Simulation summary

- CdAl<sub>4</sub>As<sub>4</sub>S (space group #160), Ge<sub>Al</sub> (site 3 of 4), 1-in-16 replacement: MACE-MPA-0 (machine-learned potential) substitution energy 0.88 eV
- Li<sub>4</sub>TeO<sub>5</sub> (space group #2), S<sub>O</sub> (site 5 of 5), 1-in-20 replacement: r²SCAN substitution energy 3.53 eV
- L12 Fe3Pt (space group Pm-3m), Li substituting for Fe, 1 in 24: PET-OMat-S (machine-learned potential) substitution energy -0.15 eV
- orthorhombic HgO, Ge<sub>Hg</sub>, 1-in-16 replacement: rVV10 substitution energy -1.85 eV
- PtSi<sub>3</sub>As<sub>2</sub> (space group #1), Au<sub>Pt</sub> (site 2 of 2), 1-in-6 replacement: r²SCAN substitution energy 2.35 eV
- Cd<sub>3</sub>Zn<sub>3</sub>SeTe<sub>5</sub> (space group #1), Ag<sub>Cd</sub> (site 2 of 3), 1-in-6 replacement: DFT-LDA (remark: doubtful: it includes the strain energy of another functional's geometry) substitution energy 1.18 eV
- Zr<sub>3</sub>AlC<sub>2</sub> MAX phase (space group #194), Cd<sub>Zr</sub> (6-fold site), 1-in-18 replacement: r2SCAN+SOC substitution energy 5.77 eV
- FeNi<sub>4</sub> intermetallic (space group #166), Cu<sub>Ni</sub> (next to 3 Fe and 9 Ni), 1-in-28 replacement: GGA-PBEsol substitution energy 0.28 eV
- MgYCu intermetallic (space group #12), Cd<sub>Mg</sub>, 1-in-12 replacement: HSE substitution energy -0.38 eV
- lanthanum iridium palladium arsenide (LaIrPdAs<sub>2</sub>) (space group #129), Zr<sub>La</sub>, 1-in-8 replacement: r2SCAN+SOC (remark: doubtful: it includes the strain energy of another functional's geometry) substitution energy 2.48 eV
- B20 NiSi (space group P213), Mg substituting for Ni, 1 in 16: BEEF-vdW (remark: doubtful: it includes the strain energy of another functional's geometry) substitution energy 2.31 eV
- ordered Mg<sub>0.75</sub>Cd<sub>0.25</sub>O (space group #65), S<sub>O</sub> (next to 1 Cd and 5 Mg), 1-in-16 replacement: GGA-PBEsol substitution energy 3.66 eV